Computed values

## MgS (space group P3m1), +2% biaxial strain in the (0001) plane, other dimensions held
DFT (PBE) results
average nearest-neighbor distance: 2.491 Å
minimum first-shell coordination distance d_min of S: 2.484 Å
distance from sulfur to the furthest atom in its first coordination sphere: 2.505 Å

## Sn3SSeTe (space group Cm), on the lattice of Ge3SSeTe
DFT (PBE) results
average nearest-neighbor distance: 2.780 Å
d_avg (Sn site to first-shell neighbours): 2.896 Å

## Sb2STe2, sheet, +1.5% biaxial strain in its plane
DFT (PBEsol) results
average nearest-neighbor distance: 2.899 Å
separation of the outermost nuclei along the surface normal: 6.982 Å
minimum first-shell coordination distance d_min of Sb: 2.699 Å
distance from antimony to the furthest atom in its first coordination sphere: 3.137 Å

## tetragonal ordered Ba0.5Sr0.5ZrO3 (space group No. 123), shear strain of +1.8% between the [100] and [001] directions
DFT (r2SCAN) results
average nearest-neighbor distance: 2.258 Å
minimum first-shell coordination distance d_min of O: 2.089 Å
distance from oxygen to the furthest atom in its first coordination sphere: 2.090 Å